r2SCAN+rVV10 predicts that WSi₂N₄ (space group P6₃/mmc) has a ρ of 6.88 g/cm^3, an energy relative to competing phases of -77 meV/atom and a cohesive energy per atom of 6.49 eV atom⁻¹. PBE predicts that CsCuCl₂ (space group P6̄m2) has a theoretical bandgap energy of 2.97 eV. r2SCAN+rVV10 predicts that GdBiI₆ (space group R3) has a theoretical E_g (freestanding monolayer) of 2.70 eV. r²SCAN predicts that LaMn2P2 (space group I4/mmm) has a net spin moment of 0.00 μB/atom. r²SCAN predicts that TiZn (space group Fd3̄m) has a shear modulus μ of 42 GPa and an elastic modulus (E) of 112 GPa. HSE06 predicts that RbScO₂ (space group P3̄m1) has an E_form of -2.71 eV atom⁻¹. r2SCAN+U gives FeF3 (space group Fd-3m) a degree of spin polarisation of a current flowing in the best direction of 0.0 %, a maximum altermagnetic spin splitting of 0.00 eV, an average altermagnetic spin splitting of 0.000 eV and an energy of the lowest non-altermagnetic order relative to the lowest altermagnetic order of 0.0 meV per magnetic atom. r²SCAN gives Th₂USb₂As₃ (space group P4/nmm) a theoretical bandgap energy of 0.00 eV.